Computed values

| Crystal | Space group | Theory | Result |
|---|---|---|---|
| CuAsCl | R-3m | r2SCAN+rVV10 shifted to the HSE06 gap | refractive index at long wavelengths 2.99; electronic permittivity 8.95; refractive index at 589 nm 2.84; birefringence at long wavelengths 0.162; birefringence at 589 nm 0.731; onset of direct absorption at 1 per μm 1.09 eV |
| PrSi | Pnma | DFT (r2SCAN) | interband ε2 (3 eV) 14; interband ε2 (5 eV) 11 |
| Tl4PoSe4 | C2/m | r2SCAN+rVV10 | nearest neighbours (Po–Se) 2.86 Å; nearest neighbours (Tl–Se) 3.00 Å |
| ZnCa2AsP | Cmc21 | DFT (r2SCAN) | quadrupole coupling size (As) 78.7 MHz; highest NQR line (As) 40.1 MHz; field gradient Vzz (P) 4.99 ×10²¹ V/m²; field gradient's asymmetry (P) 0.68 |
| Pb2O3 | P21/c | DFT (r2SCAN) | r2SCAN gap without the coupling 1.41 eV |
| B2 AlY | - | DFT (r2SCAN) | plasma frequency 3.78 eV; rms Fermi velocity 6.29 ×10⁵ m/s; resistivity times mean free path 22.9 ×10⁻¹⁶ Ω m² |
| ZnNiSm | P-62m | DFT (r2SCAN) | mean Bader charge (Sm) 1.34 e; mean Bader charge (Ni) -1.01 e; mean Bader charge (Zn) -0.34 e |
| ReCsH2Br8 | C2/m | r2SCAN+rVV10 | states at the Fermi level 0.27 per eV per atom |